| Formula | Theory | Remark | Result |
|---|---|---|---|
| amorphous Hf0.6Si0.4O2 on GaN | r2SCAN with hybrid band edges | a learned potential made the glass | valence band offset Ev(semiconductor) − Ev(insulator) 1.31 eV |
| In3Ti on amorphous SiO2 | r2SCAN with HSE06 band edges | a learned potential made the glass; doubtful | EF − Ev at the interface 5.10 eV |
| Ca₃Ti/a-HfSiO₄ | r2SCAN with HSE06 band edges | a learned potential made the glass; doubtful | EF − Ev at the interface 5.02 eV |
| a-HfO₁.₂₂N₀.₅₂ gate dielectric on 4H-SiC | r2SCAN with hybrid band edges | a learned potential made the glass | valence band offset Ev(semiconductor) − Ev(insulator) 1.06 eV |
| InTa/a-Al₂O₃ | r2SCAN with HSE06 band edges | a learned potential made the glass; doubtful | EF − Ev at the interface 4.20 eV |
| NbPt/a-HfSiO₄ | r2SCAN with HSE06 band edges | a learned potential made the glass; doubtful | EF − Ev at the interface 4.54 eV |
| a-Nb₀.₅Zr₀.₅O₁.₆₄N₀.₄₁ gate dielectric on 4H-SiC | r2SCAN with hybrid band edges | a learned potential made the glass | valence band offset Ev(semiconductor) − Ev(insulator) 1.22 eV |
| Mg3Pt on amorphous Al2O3 | r2SCAN with HSE06 band edges | a learned potential made the glass; doubtful | EF − Ev at the interface 4.93 eV |
| Mg₃Nb/a-HfO₂ | r2SCAN with HSE06 band edges | a learned potential made the glass; doubtful | EF − Ev at the interface 4.58 eV |
| Ga/a-HfSiO₄ | r2SCAN with HSE06 band edges | a learned potential made the glass; doubtful | EF − Ev at the interface 4.53 eV |
| In/a-HfO₂ | r2SCAN with HSE06 band edges | a learned potential made the glass; doubtful | EF − Ev at the interface 3.84 eV |
| a-Hf₀.₈In₀.₂O₁.₉ gate dielectric on GaN | r2SCAN with hybrid band edges | a learned potential made the glass | valence band offset Ev(semiconductor) − Ev(insulator) 1.19 eV |
| TiW/a-Al₂O₃ | r2SCAN with HSE06 band edges | a learned potential made the glass; doubtful | EF − Ev at the interface 4.65 eV |
| Tc₃Ti/a-Al₂O₃ | r2SCAN with HSE06 band edges | a learned potential made the glass; doubtful | EF − Ev at the interface 4.21 eV |
| Ta3Rh on amorphous SiO2 | r2SCAN with HSE06 band edges | a learned potential made the glass; doubtful | EF − Ev at the interface 5.25 eV |
| W₃Ni/a-Al₂O₃ | r2SCAN with HSE06 band edges | a learned potential made the glass; doubtful | EF − Ev at the interface 4.21 eV |
| a-Hf₀.₈Y₀.₂O₁.₆₃N₀.₁₈ gate dielectric on GaN | r2SCAN with hybrid band edges | a learned potential made the glass | valence band offset Ev(semiconductor) − Ev(insulator) 0.394 eV |
| Ti₃Ir/a-HfO₂ | r2SCAN with HSE06 band edges | a learned potential made the glass; doubtful | EF − Ev at the interface 4.33 eV |
| Mo₃Hf/a-HfO₂ | r2SCAN with HSE06 band edges | a learned potential made the glass; doubtful | EF − Ev at the interface 4.17 eV |
| BeMg/a-ZrO₂ | r2SCAN with HSE06 band edges | a learned potential made the glass; doubtful | EF − Ev at the interface 4.40 eV |
| Hf₃Sb/a-ZrO₂ | r2SCAN with HSE06 band edges | a learned potential made the glass; doubtful | EF − Ev at the interface 4.21 eV |
| CoZr on amorphous Al2O3 | r2SCAN with HSE06 band edges | a learned potential made the glass; doubtful | EF − Ev at the interface 4.71 eV |
| a-Al₀.₉Nd₀.₁O₀.₉₁N₀.₃₉ gate dielectric on GaN | r2SCAN with hybrid band edges | a learned potential made the glass; 4f levels left out | valence band offset Ev(semiconductor) − Ev(insulator) 0.211 eV |
| Al₃Ga/a-Al₂O₃ | r2SCAN with HSE06 band edges | a learned potential made the glass; doubtful | EF − Ev at the interface 4.59 eV |